Relaxed structures from a DFT study of AlCl4 adsorbed on Al/Cu-terminated θ-CuAl2(101)

They can include metastable forms and reference structures, such as a clean host or a free molecule. Learned potentials proposed many of the starting structures, and made any amorphous part.

A slab (Al49Cl4Cu24), relaxed in rev-vdW-DF2 with the first 30 atoms held:
77
Lattice="12.0884 0 0 -3.0221 11.6434 0 0 0 25" pbc="T T F"
Al 3.979 2.763 6
Al 10.023 2.763 6
Al 0.957 6.644 6
Al 7.001 6.644 6
Al -2.065 10.525 6
Al 3.979 10.525 6
Cu 0 1.254 6.348
Cu 6.044 1.254 6.348
Cu 3.022 5.135 6.348
Cu 9.066 5.135 6.348
Cu 0 9.016 6.348
Cu 6.044 9.016 6.348
Al 0.957 3.626 6.696
Al 7.001 3.626 6.696
Al 3.979 7.507 6.696
Al 10.023 7.507 6.696
Al 0.957 11.388 6.696
Al 7.001 11.388 6.696
Al 2.065 1.235 7.896
Al 8.11 1.235 7.896
Al -0.957 5.116 7.896
Al 5.088 5.116 7.896
Al 2.065 8.997 7.896
Al 8.11 8.997 7.896
Cu 3.022 3.607 8.244
Cu 9.066 3.607 8.244
Cu 0 7.488 8.244
Cu 6.044 7.488 8.244
Cu 3.022 11.369 8.244
Cu 9.066 11.369 8.244
Al 5.049 2.078 8.598
Al 11.114 2.073 8.611
Al 2.055 5.98 8.586
Al 8.086 5.962 8.585
Al -0.985 9.837 8.583
Al 5.053 9.831 8.589
Al 0.946 3.615 9.689
Al 7.005 3.565 9.749
Al 10.028 7.45 9.734
Al 0.974 11.312 9.717
Al 6.989 11.327 9.728
Al 3.994 7.452 9.762
Cu -0.019 5.942 10.133
Cu 6.029 5.924 10.144
Cu 9.053 2.048 10.159
Cu 2.976 2.061 10.194
Cu 3.009 9.8 10.157
Cu 9.043 9.82 10.169
Al 0.929 0.504 10.528
Al 7.009 0.481 10.502
Al 3.975 4.39 10.511
Al 10.018 4.39 10.503
Al 0.985 8.244 10.499
Al 6.987 8.274 10.519
Al 5.059 1.997 11.613
Al -0.987 9.719 11.626
Al 11.046 2.023 11.743
Al 2.006 5.862 11.681
Al 8.053 5.876 11.66
Al 5.058 9.758 11.684
Cu 3.069 0.37 11.951
Cu 9.069 0.413 12.013
Cu -0.011 4.345 11.989
Cu 6.061 4.307 12.029
Cu 3.051 8.176 12.04
Cu 9.063 8.179 11.995
Al 7.696 2.518 12.339
Al 1.621 2.597 12.273
Al -1.361 6.431 12.339
Al 4.693 6.4 12.349
Al 1.673 10.253 12.357
Al 7.795 10.397 12.363
Cl 2.114 2.068 14.586
Cl 9.217 10.794 14.647
Cl 10.679 2.31 14.877
Al 0.265 1.153 15.532
Cl 0.629 1.09 17.594

A slab (Al49Cl4Cu24), relaxed in rev-vdW-DF2 with the first 30 atoms held:
77
Lattice="12.0884 0 0 -3.0221 11.6434 0 0 0 25" pbc="T T F"
Al 3.979 2.763 6
Al 10.023 2.763 6
Al 0.957 6.644 6
Al 7.001 6.644 6
Al -2.065 10.525 6
Al 3.979 10.525 6
Cu 0 1.254 6.348
Cu 6.044 1.254 6.348
Cu 3.022 5.135 6.348
Cu 9.066 5.135 6.348
Cu 0 9.016 6.348
Cu 6.044 9.016 6.348
Al 0.957 3.626 6.696
Al 7.001 3.626 6.696
Al 3.979 7.507 6.696
Al 10.023 7.507 6.696
Al 0.957 11.388 6.696
Al 7.001 11.388 6.696
Al 2.065 1.235 7.896
Al 8.11 1.235 7.896
Al -0.957 5.116 7.896
Al 5.088 5.116 7.896
Al 2.065 8.997 7.896
Al 8.11 8.997 7.896
Cu 3.022 3.607 8.244
Cu 9.066 3.607 8.244
Cu 0 7.488 8.244
Cu 6.044 7.488 8.244
Cu 3.022 11.369 8.244
Cu 9.066 11.369 8.244
Al 5.053 2.064 8.587
Al 11.087 2.083 8.58
Al 2.043 5.971 8.583
Al 8.097 5.976 8.578
Al 5.048 9.839 8.573
Al -0.939 9.864 8.611
Al 0.952 3.56 9.72
Al 6.974 3.614 9.68
Al 3.994 7.455 9.749
Al 10.034 7.451 9.722
Al 7.011 11.306 9.702
Al 1.007 11.342 9.854
Cu -0.026 5.905 10.129
Cu 6.029 5.94 10.132
Cu 9.063 9.806 10.137
Cu 3.021 2.028 10.207
Cu 9.027 2.061 10.173
Cu 3 9.795 10.169
Al 0.964 0.481 10.514
Al 3.981 4.345 10.5
Al 9.956 4.425 10.534
Al 0.974 8.204 10.461
Al 7.016 8.237 10.512
Al 6.923 0.509 10.565
Al 11.081 2 11.61
Al 5.04 9.724 11.625
Al 1.995 5.836 11.662
Al -1.006 9.679 11.653
Al 5.029 2.052 11.781
Al 8.031 5.912 11.792
Cu 9.092 0.366 11.929
Cu -0.036 4.319 12.013
Cu 6.054 4.341 11.969
Cu 3.053 8.127 12.034
Cu 9.083 8.192 12.002
Cu 2.947 0.344 12.096
Al 7.738 2.611 12.239
Al 1.601 2.558 12.291
Al 4.653 6.332 12.349
Al -1.312 6.466 12.313
Al 7.704 10.255 12.342
Al 1.558 10.053 12.391
Cl 4.493 1.231 13.858
Al 6.514 4.491 14.303
Cl 8.043 2.656 14.521
Cl 7.869 6.155 14.713
Cl 5.075 4.238 15.836

A slab (Al49Cl4Cu24), relaxed in rev-vdW-DF2 with the first 30 atoms held:
77
Lattice="12.0884 0 0 -3.0221 11.6434 0 0 0 25" pbc="T T F"
Al 3.979 2.763 6
Al 10.023 2.763 6
Al 0.957 6.644 6
Al 7.001 6.644 6
Al -2.065 10.525 6
Al 3.979 10.525 6
Cu 0 1.254 6.348
Cu 6.044 1.254 6.348
Cu 3.022 5.135 6.348
Cu 9.066 5.135 6.348
Cu 0 9.016 6.348
Cu 6.044 9.016 6.348
Al 0.957 3.626 6.696
Al 7.001 3.626 6.696
Al 3.979 7.507 6.696
Al 10.023 7.507 6.696
Al 0.957 11.388 6.696
Al 7.001 11.388 6.696
Al 2.065 1.235 7.896
Al 8.11 1.235 7.896
Al -0.957 5.116 7.896
Al 5.088 5.116 7.896
Al 2.065 8.997 7.896
Al 8.11 8.997 7.896
Cu 3.022 3.607 8.244
Cu 9.066 3.607 8.244
Cu 0 7.488 8.244
Cu 6.044 7.488 8.244
Cu 3.022 11.369 8.244
Cu 9.066 11.369 8.244
Al 5.072 2.086 8.592
Al 11.123 2.092 8.588
Al 8.084 5.947 8.601
Al 2.026 5.959 8.611
Al 5.075 9.849 8.589
Al -0.971 9.858 8.588
Al 3.991 7.452 9.744
Al 9.991 7.469 9.701
Al 7.012 11.333 9.75
Al 0.961 3.578 9.783
Al 7.009 3.565 9.763
Al 0.97 11.339 9.751
Cu 9.05 2.047 10.142
Cu 3.019 9.816 10.142
Cu 9.05 9.817 10.137
Cu 3.013 2.05 10.154
Cu 6.033 5.931 10.155
Cu -0.034 5.953 10.223
Al 0.991 0.495 10.478
Al 7.004 0.51 10.512
Al 4.002 4.371 10.521
Al 10.017 4.411 10.509
Al 0.982 8.295 10.487
Al 7.012 8.265 10.507
Al 11.113 1.964 11.578
Al 2.065 5.891 11.639
Al -1.012 9.791 11.65
Al 5.051 2.007 11.669
Al 8.132 5.917 11.692
Al 5.055 9.768 11.661
Cu 3.055 0.421 12.036
Cu 9.091 0.44 12.028
Cu 6.089 4.331 12.041
Cu 3.065 8.206 12.021
Cu 9.069 8.218 12.018
Cu -0.007 4.308 12.066
Al -0.996 6.943 12.345
Al 1.725 10.337 12.344
Al 1.668 2.488 12.356
Al 7.731 2.544 12.355
Al 4.728 6.448 12.355
Al 7.72 10.307 12.352
Cl 10.943 4.379 14.353
Cl 0.097 7.502 14.472
Cl 2.304 4.829 15.104
Al 0.332 5.522 15.516
Cl -0.214 5.72 17.528

A slab (Al49Cl4Cu24), relaxed in rev-vdW-DF2 with the first 30 atoms held:
77
Lattice="12.0884 0 0 -3.0221 11.6434 0 0 0 25" pbc="T T F"
Al 3.979 2.763 6
Al 10.023 2.763 6
Al 0.957 6.644 6
Al 7.001 6.644 6
Al -2.065 10.525 6
Al 3.979 10.525 6
Cu 0 1.254 6.348
Cu 6.044 1.254 6.348
Cu 3.022 5.135 6.348
Cu 9.066 5.135 6.348
Cu 0 9.016 6.348
Cu 6.044 9.016 6.348
Al 0.957 3.626 6.696
Al 7.001 3.626 6.696
Al 3.979 7.507 6.696
Al 10.023 7.507 6.696
Al 0.957 11.388 6.696
Al 7.001 11.388 6.696
Al 2.065 1.235 7.896
Al 8.11 1.235 7.896
Al -0.957 5.116 7.896
Al 5.088 5.116 7.896
Al 2.065 8.997 7.896
Al 8.11 8.997 7.896
Cu 3.022 3.607 8.244
Cu 9.066 3.607 8.244
Cu 0 7.488 8.244
Cu 6.044 7.488 8.244
Cu 3.022 11.369 8.244
Cu 9.066 11.369 8.244
Al 5.073 2.096 8.585
Al 11.104 2.077 8.582
Al 2.035 5.957 8.577
Al 8.08 5.961 8.586
Al -0.974 9.835 8.618
Al 5.053 9.839 8.598
Al 0.944 3.58 9.723
Al 3.99 7.429 9.71
Al 10.024 7.44 9.746
Al 0.951 11.376 9.675
Al 7.015 3.57 9.758
Al 7.012 11.325 9.752
Cu 9.049 2.039 10.146
Cu 2.994 2.068 10.14
Cu -0.025 5.927 10.148
Cu 6.023 5.918 10.149
Cu 2.976 9.813 10.181
Cu 9.069 9.808 10.178
Al 0.951 0.496 10.51
Al 7.005 0.496 10.507
Al 3.982 4.382 10.5
Al 10.017 4.374 10.504
Al 7 8.248 10.494
Al 0.886 8.274 10.554
Al 5.045 1.994 11.634
Al 2.006 5.841 11.645
Al 5.049 9.75 11.618
Al 11.077 1.995 11.66
Al 8.048 5.86 11.66
Cu 3.05 8.123 11.938
Al -1.046 9.788 11.871
Cu 9.08 0.422 12.028
Cu 3.021 0.46 11.967
Cu -0.014 4.313 12.028
Cu 6.059 4.294 12.032
Cu 9.05 8.162 12.011
Al 1.663 10.373 12.246
Al 7.708 2.516 12.349
Al 1.648 2.575 12.294
Al -1.38 6.399 12.341
Al 7.687 10.276 12.34
Al 4.679 6.371 12.355
Cl 2.192 10.098 14.543
Cl -1.315 9.811 14.688
Cl 3.279 1.338 15.135
Al 0.334 10.899 15.612
Cl 0.59 10.406 17.634

A slab (Al49Cl4Cu24), relaxed in rev-vdW-DF2 with the first 30 atoms held:
77
Lattice="12.0884 0 0 -3.0221 11.6434 0 0 0 25" pbc="T T F"
Al 3.979 2.763 6
Al 10.023 2.763 6
Al 0.957 6.644 6
Al 7.001 6.644 6
Al -2.065 10.525 6
Al 3.979 10.525 6
Cu 0 1.254 6.348
Cu 6.044 1.254 6.348
Cu 3.022 5.135 6.348
Cu 9.066 5.135 6.348
Cu 0 9.016 6.348
Cu 6.044 9.016 6.348
Al 0.957 3.626 6.696
Al 7.001 3.626 6.696
Al 3.979 7.507 6.696
Al 10.023 7.507 6.696
Al 0.957 11.388 6.696
Al 7.001 11.388 6.696
Al 2.065 1.235 7.896
Al 8.11 1.235 7.896
Al -0.957 5.116 7.896
Al 5.088 5.116 7.896
Al 2.065 8.997 7.896
Al 8.11 8.997 7.896
Cu 3.022 3.607 8.244
Cu 9.066 3.607 8.244
Cu 0 7.488 8.244
Cu 6.044 7.488 8.244
Cu 3.022 11.369 8.244
Cu 9.066 11.369 8.244
Al 5.068 2.071 8.609
Al 11.097 2.077 8.6
Al 2.038 5.958 8.588
Al 8.092 5.971 8.599
Al -0.982 9.846 8.587
Al 5.059 9.841 8.576
Al 6.993 3.604 9.692
Al 3.974 7.46 9.727
Al 10.035 7.454 9.743
Al 7.014 11.316 9.716
Al 0.953 3.568 9.752
Al 0.959 11.324 9.753
Cu 2.991 2.043 10.149
Cu -0.029 5.918 10.14
Cu 2.999 9.803 10.149
Cu 9.049 9.805 10.144
Cu 9.03 2.066 10.186
Cu 6.033 5.942 10.166
Al 0.954 0.493 10.506
Al 7.004 0.476 10.506
Al 3.944 4.399 10.488
Al 7.025 8.237 10.522
Al 0.948 8.26 10.505
Al 9.961 4.42 10.555
Al 5.031 1.98 11.64
Al 11.095 2.001 11.627
Al 5.041 9.717 11.647
Al 1.996 5.889 11.675
Al -1.008 9.763 11.66
Al 8.018 5.878 11.855
Cu 3.026 0.43 12.03
Cu 9.1 0.374 11.95
Cu 0.004 4.311 12.028
Cu 5.99 4.294 11.968
Cu 3.006 8.201 12.032
Cu 9.098 8.192 12.018
Al 7.686 2.577 12.274
Al -1.318 6.448 12.333
Al 4.676 6.473 12.296
Al 1.654 10.299 12.347
Al 7.711 10.266 12.347
Al 1.657 2.534 12.35
Cl 8.204 2.511 14.605
Cl 7.815 6.011 14.668
Cl 4.96 3.943 14.897
Al 6.987 4.195 15.545
Cl 7.327 4.057 17.609
